According to HSE06 hybrid DFT, the Si–Mg complex (Si<sub>Hf</sub>–Mg<sub>Hf</sub>) in ordered Hf<sub>0.5</sub>Zr<sub>0.5</sub>O<sub>2</sub> (#7) (polar orthorhombic phase, Hf and Zr in alternate (001) planes, charge -1, spin 1/2, about C1 symmetry, nucleus: Mg with 6 O at 2.02 to 2.42 Å, part of the defect, 5.24 Å from the atom with the most spin) (remark: this charge is never the stable one) has a quadrupole coupling eQVzz/h of ²⁵Mg of 5.13 MHz, a field-gradient asymmetry η of 0.77 and a net spin on the atom (in its Voronoi cell) of 0.000 electrons.
According to HSE06 hybrid DFT, the Na–Mg complex (Na<sub>i</sub>–Mg<sub>Si</sub>) in α-quartz SiO<sub>2</sub> (charge 0, spin 1/2, about C1 symmetry, nucleus: Mg with 4 O at 1.82 to 1.97 Å, part of the defect, 1.97 Å from the atom with the most spin) (remark: the sign means little, as η is near 1) has a quadrupole coupling eQVzz/h of ²⁵Mg of -19.6 MHz and a field-gradient asymmetry η of 0.91.
At the PBEsol on HSE06 geometries level, a S-on-O substitution (S<sub>O</sub>) in MgO (charge +1, spin 1/2, about D2h symmetry, nucleus: Mg with 5 O at 1.94 to 2.14 Å and 1 S at 2.32 Å, 2.32 Å from the atom with the most spin, mean of 4 alike) shows a quadrupole coupling eQVzz/h of ²⁵Mg of -5.99 MHz and a net spin on the atom (in its Voronoi cell) of 0.009 electrons.
According to DD-PBE0 on HSE06 geometries, the Mg–Be complex (Mg<sub>Ga</sub>–Be<sub>Ga</sub>) in β-Ga<sub>2</sub>O<sub>3</sub> (#12) (charge -1, spin 1/2, on the Ga site with 4 O at a mean 1.84 Å and the Ga site with 6 O at a mean 2.00 Å, about C1 symmetry, nucleus: Mg with 6 O at 2.00 to 2.17 Å, part of the defect, 2.17 Å from the atom with the most spin) has a quadrupole coupling eQVzz/h of ²⁵Mg of -5.85 MHz and a net spin on the atom (in its Voronoi cell) of -0.004 electrons.